DFT results

formula & symmetry & case & method & remark & result \\
\hline
CrRu3Pt2 & Pm & - & r²SCAN & - & E$_{f}$ 0.00 eV atom⁻¹ \\
hexagonal Y$_{3}$Ni$_{2}$CuAl$_{3}$(10$\bar{1}$0) & No. 189 & 6.0 Å film & r²SCAN & - & E$_{vac}$ − E$_{F}$ 2.85 eV \\
cubic Nb$_{2}$VMo(110) & No. 216 & 6.7 Å film & vdW-DF3-opt1 & doubtful: it includes the strain energy of another functional's geometry & E$_{surf}$ 2.65 J m⁻² \\
tetragonal K$_{2}$HF & No. 123 & Ba$_{\mathrm{K}}$ (next to 4 F and 2 H), 1 in 16 & r²SCAN & - & cell parameter a 3.887 angstrom; c-axis length 5.459 angstrom; average bond length at the dopant site (6 nearest neighbors) 2.708 angstrom; change in cell volume per atom 2.302 % \\
tetragonal Cs$_{2}$ZnSnTe$_{4}$(100) & No. 121 & 13.5 Å film & r2SCAN+SOC & - & conduction band minimum below the vacuum level 3.80 eV \\
orthorhombic CdZn$_{2}$STe$_{2}$ & No. 44 & Br$_{\mathrm{S}}$, 1 in 5 & r²SCAN & - & cell parameter a 4.315 angstrom; unit cell dimension b 4.325 angstrom; c-axis length 18.16 angstrom; average bond length at the dopant site (4 nearest neighbors) 2.877 angstrom; change in cell volume per atom 3.188 % \\
AuAsTe & Cm & - & PET-OMAD-S (machine-learned potential) & - & wavenumber of the lowest-lying optical phonon at the Brillouin zone centre (negative if imaginary) 85.47 cm-1 \\
Pt5Pd3 & P4/mmm & - & optB88-vdW & - & density of states N(E) averaged over approximately E$_{F}$ ± 0.2 eV 1.879 states/eV per atom \\
Heusler TiFe$_{2}$Al & - & neutral Al$_{\mathrm{Fe}}$, 32-atom cell, from the pure elements & GGA-PBEsol & - & formation energy 0.46 eV \\
triclinic LaNiCu$_{2}$ & No. 2 & - & LDA & - & density of states N(E) averaged over approximately E$_{F}$ ± 0.2 eV 0.569 states/eV per atom \\
tetragonal Zr$_{3}$Ge$_{2}$ & No. 127 & Nb$_{\mathrm{Zr}}$ (4-fold site), 1 in 18 & GGA-PBEsol & - & substitution energy 0.46 eV \\
tetragonal CaLaZn(100) & No. 107 & 5.4 Å film & r2SCAN+SOC & doubtful: it includes the strain energy of another functional's geometry & E$_{surf}$ 0.88 J m⁻² \\
orthorhombic Ga$_{4}$N$_{3}$P & No. 31 & neutral V$_{\mathrm{Ga}}$ (site 3 of 3), 32-atom cell & HSE & - & calculated largest gap near E$_{F}$ 1.039 eV; calculated gap between the highest occupied and lowest unoccupied levels 0.874 eV; net μ$_{spin}$ per cell 3 μB; highest spin moment of any atom 0.632 μB \\
Pd5AuAs & P4/mmm & Pt substituting for Pd (11-fold site), 1 in 20 & r²SCAN & - & density of states N(E) averaged over approximately E$_{F}$ ± 0.4 eV 0.498 states/eV per atom \\
monoclinic Cd$_{2}$ZnS$_{3}$ & No. 9 & - & r²SCAN & - & E$_{f}$ -0.85 eV atom⁻¹ \\
tetragonal Ag$_{8}$As & No. 139 & - & r²SCAN & - & density of states N(E) averaged over approximately E$_{F}$ ± 0.2 eV 0.272 states/eV per atom \\
triclinic Sb$_{4}$S$_{2}$SeTe$_{3}$ & No. 1 & Br$_{\mathrm{Se}}$, 1 in 4 & rVV10 & doubtful & substitution energy -0.54 eV \\
monoclinic Pb$_{3}$S$_{2}$I$_{2}$(001) & No. 12 & 16.2 Å film & HLE17 & - & ionization energy 6.93 eV \\
Hf3Ti4CN6 & R3m & Sn substituting for Ti (site 3 of 4), 25% Sn & r2SCAN+D3(BJ) & - & density of states N(E) averaged over approximately E$_{F}$ ± 0.4 eV 0.285 states/eV per atom \\
cubic MgCu$_{5}$ & No. 216 & Zn$_{\mathrm{Mg}}$, 1 in 4 & BLYP & - & density of states N(E) averaged over approximately E$_{F}$ ± 0.4 eV 0.319 states/eV per atom \\
rhombohedral Ti$_{2}$ZrMoC$_{4}$ & No. 160 & - & HISS & - & density of states N(E) averaged over approximately E$_{F}$ ± 0.4 eV 0.173 states/eV per atom \\
monoclinic La$_{2}$Y$_{3}$ScTe$_{6}$ & No. 12 & - & r²SCAN & - & E$_{f}$ -1.58 eV atom⁻¹ \\
trigonal Fe$_{4}$Co(10$\bar{1}$0) & No. 164 & 4.2 Å film & r²SCAN & doubtful & E$_{surf}$ 0.69 J m⁻² \\
monoclinic RhSeI & No. 11 & 2D slab, 2 layers & HSE06+D3 & - & average nearest-neighbor distance 2.516 angstrom; thickness d from the bottommost to the topmost atom 9.474 angstrom; mean interlayer spacing ⟨d⟩ 6.374 angstrom \\